Simulation summary

MnFe2Si (Fm-3m), +1.5% uniaxial strain along [001] by HSE06 (remark: doubtful) -> lowest Γ-point phonon frequency excluding acoustic modes (imaginary reported as negative) -408.1 1/cm
Cu2CdSiO4 (C2/m, monoclinic) by PBE0 -> lowest Γ-point phonon frequency excluding acoustic modes (imaginary reported as negative) 95.96 1/cm